DFT results

At the DFT-PBEsol level, a substitutional F impurity at the O site (site 2 of 3) in RbSO2H in C2/m (substitution level 1/16) shows a net spin magnetisation per cell of 1 μ_B and a maximum spin magnetic moment on a single atom of 0.180 μ_B.

According to DFT-r2SCAN, the point defect Bi<sub>Si</sub> in tetragonal CaSiN<sub>2</sub> in I-42d, no. 122 (sublattice concentration 1/16) has a net spin magnetisation per cell of 1 μ_B and a maximum spin magnetic moment on a single atom of 0.163 μ_B.